Crystal, Space group, Case, Functional, Vacuum work function [eV]
ordered Zr₂CTe₀.₅Se₀.₅(112̄0) slab, "P6̄m2, No. 187", 3.5 Å film, PBEsol, 4.04